According to HISS, Cl on O's site in amorphous In-Ga-Zn oxide (In:Ga:Zn = 1:1:2) (at an O site originally bonded to Zn at 1.93 Å, Zn at 2.01 Å, In at 2.08 Å, Zn at 2.11 Å) (remark: a learned potential made the glass; not checked against measurements; one site in one model; includes a lasting rearrangement of the glass) has a reaction energy ΔE for V_O (charge 0) + ½Cl2 → filled site (charge +1) with EF at the conduction band minimum (negative if favourable) of -1.46 eV.
At the HSE level, Cl-doped amorphous In-Ga-O (one Cl_O, In:Ga = 1:2) (in place of an O atom that had two Ga neighbors at 1.94 and 1.97 Å and one In neighbor at 2.19 Å) (remark: a learned potential made the glass; not checked against measurements; one site in one model) shows a reaction energy ΔE for V_O (charge +2) + ½Cl2 → filled site (charge +1) with EF at the conduction band minimum (negative if favourable) of -1.23 eV.